Y<sub>4</sub>CuIr<sub>3</sub> (Im-3m, cubic)
functional: PET-OMAD-S (machine-learned potential)
bulk modulus B: 118 GPa